Calculated properties

compound & space group & system & theory & remark & ΔE_f [eV] \\
\hline
SrRh₄Si₃ & P4/mmm & neutral Vac_Rh defect, 32-site supercell, all Δμ = 0 relative to the elemental phases & r2SCAN & - & 2.7 \\
NaLi₂BiBr₆ & R3 & neutral Bi_Li defect (site 1 of 2), 40-site supercell, all Δμ = 0 relative to the elemental phases & PBEsol & - & 3.9 \\
Sr₄GeTeI₂ & P2/m & neutral Ge_I defect (site 1 of 2), 32-site supercell, all Δμ = 0 relative to the elemental phases & PET-OMat-S (machine-learned potential) & - & 3.1 \\
Ga7BAs4Sb4 & P1 & neutral Ga vacancy (site 1 of 7), 32-atom cell, from the pure elements & PBEsol & doubtful & 1.4 \\
TiCoSi & P4/nmm & neutral Ti vacancy, 24-atom cell, from the pure elements & MACE-MPA-0 (machine-learned potential) & - & 3.5 \\
Y₈SiBi₃Te₄ & R3̄m & neutral Vac_Y defect (next to 3 Bi and 3 Te), 32-site supercell, all Δμ = 0 relative to the elemental phases & MACE-MPA-0 (machine-learned potential) & - & 1.5 \\
Li4SSe & P4/mmm & neutral Se interstitial, 48-atom cell, from the pure elements & PBEsol & - & 1.7 \\
IrIn₂ & Fm3̄m & neutral Ir_In defect, supercell of 24 atoms, under iridium-rich conditions & optB88-vdW & doubtful: it includes the strain energy of another functional's geometry & 1.2 \\